Simulation summary

DFT-r2SCAN predicts that InO₄W (space group P2₁/c, No. 14) (-3.6% uniaxial strain along [100]) has a volume of 11.9 Å³ per atom.
DFT-PBEsol predicts that ferroelectric LiNbO3 (space group R3c) (+2.4% shear strain between [0001] and [1-100]) has a lowest optical phonon at the zone centre (negative if imaginary) of 146.9 cm⁻¹, a mean electronic relative permittivity of 5.432 and a long-wavelength refractive index (mean over directions) of 2.331. In experiments on unstrained LiNbO3 (R3c), the electronic permittivity is 4.5 (single crystal, at 1060 nm, square of refractive index at 1.06 um) and the refractive index is 2.15 (at 1300 nm).
BLYP gives Mo2CuAl (space group I4/mmm) a density of states within about 0.2 eV of the Fermi level of 0.573 states/eV per atom and a mean Fermi velocity of 5.130 10⁵ m/s.
DFT-PBEsol gives BaLa₃N₃O₃Sr₂ (space group Cm, No. 8) (remark: doubtful: it relaxed to a cell whose proportions differ from the given one's by over 8%) an electron effective mass of 0.80 electron masses.
GW (G0W0@HSE06) predicts that CsKTe (space group F-43m, No. 216) has a calculated band gap of 3.44 eV.
DFT-r2SCAN predicts that Ag₃Sn (space group Pmm2, No. 25) (remark: doubtful) has a phonon-limited resistivity at 300 K of 10.0 μΩ cm. As measured, Ag3Sn (Cu3Ti type (oP8), Pmmn) has a resistivity of 12.5 μΩ cm.
DFT-r2SCAN predicts that BiLaNa₂S₄ (space group P2/m, No. 10) (+0.5% uniaxial strain along [100]) has a longest distance from La to its first shell of neighbours of 2.896 Å and a mean transverse strain of -0.101 %.
PET-OMat-S (machine-learned potential) predicts that ordered Ta₀.₅Nb₀.₅Mo₃ (space group P4/mmm, No. 123) (remark: without LO-TO splitting) has a highest zone-center phonon of 252 cm⁻¹.
v2-sregTM gives Au₂Ga₂GdSr (space group P-3m1, No. 164) a magnetic moment of 1.21 μB per atom.
DFT (LDA) gives S₅SeZr₃ (space group R3, No. 146) (+1% biaxial strain in the (0001) plane) a volume of 21.8 Å³ per atom.
optB88-vdW predicts that Ge₄VW (space group C2/m, No. 12) has a volume of 15.7 Å³ per atom.
r²SCAN+D3(BJ) gives Zr3SnSe8 (space group R-3m) a density of 5.378 g/cm³, a mean distance to the nearest neighbour of 2.698 Å, a lattice constant a of 7.620 Å, a lattice constant c of 18.87 Å, a mean distance from Sn to its 6 nearest neighbours of 2.718 Å and a mean distance from Zr to its 6 nearest neighbours of 2.696 Å.
PET-OMAD-S (machine-learned potential) predicts that CuLa₃Se₇Sn (space group P6₃, No. 173) has a volume of 25.9 Å³ per atom.
DFT-HSE06 gives C₆Si₅W (space group P3m1, No. 156) a density of states within about 0.4 eV of the Fermi level of 0.118 states/eV per atom, a shear modulus (Hill average) of 170.3 GPa, a Young's modulus (Hill average) of 412.6 GPa, an elastic constant C11 of 505.0 GPa, an elastic constant C12 of 130.0 GPa and an elastic constant C13 of 80.07 GPa.
DFT-HSE06 gives CdTi5 (space group P-6m2) (at 10 GPa) a density of states within about 0.2 eV of the Fermi level of 0.444 states/eV per atom.
DFT-HSE06 predicts that C₆Nb₂Si₃Ta (space group P3m1, No. 156) has a density of states within about 0.4 eV of the Fermi level of 0.239 states/eV per atom.